monoclinic InKCs2Cl4 [Cm] | r²SCAN | density: 3.067 g cm⁻³ | avg. NN distance r_NN: 3.061 Å | unit-cell edge length a: 9.429 Å | b lattice parameter: 9.667 Å | length of lattice vector c: 6.689 Å | lattice parameter β (conventional cell): 94.33 deg
Sc2ZnSb4 [P-4m2], +1.6% biaxial strain in the (001) plane, other dimensions held | GGA-PBEsol | average in-plane stress (σ_xx + σ_yy)/2 (tensile > 0): 2.594 GPa